First-principles data

At the r²SCAN level, Sr4Al6MoO16 in I-4m2 shows an effective mass of electrons of 7.70 mₑ.
At the r2SCAN+U level, Fe2MgLaO6 in P1, no. 1 shows an effective mass of electrons of 0.61 mₑ.
At the r2SCAN+rVV10 level, BiHgBaK in F-43m, no. 216 shows an effective mass of electrons of 0.20 mₑ.
At the r2SCAN+rVV10 level, AcLiNa2Br6 in R3, no. 146 shows an effective mass of electrons of 0.49 mₑ.
According to r2SCAN+rVV10, Ca3TlCs4Br12 in Im-3m, no. 229 has an effective mass of electrons of 2.30 mₑ.
At the r²SCAN level, NbCa2Li3O6 in C2/m, no. 12 shows an effective mass of electrons of 2.60 mₑ.
According to r2SCAN+U+rVV10, SnCrRb2Cl6 in C2/m, no. 12 has an effective mass of electrons of 6.90 mₑ.
According to r2SCAN+U+rVV10, MnTlCl4 in Cccm, no. 66 has an effective mass of electrons of 5.30 mₑ.
At the r2SCAN+rVV10 level, AgPb4O4Cl in P4/n shows an effective mass of electrons of 0.65 mₑ.
At the r²SCAN level, ZnCu2SiSe4 in Pmn21, no. 31 shows an effective mass of electrons of 0.15 mₑ.
At the r²SCAN level, WScAcO6 in P-31c, no. 163 shows an effective mass of electrons of 2.80 mₑ.
At the r2SCAN+rVV10 level, C10H22O4 in P21/c, no. 14 shows an effective mass of electrons of 3.50 mₑ.